Simulation summary

Ge2O8SiZr (P2/m) by rigid-ion Morse (force field) -> energy of mixing from ZrGe3O8 and ZrSi3O8 in the P2/m structure 7.072 meV/atom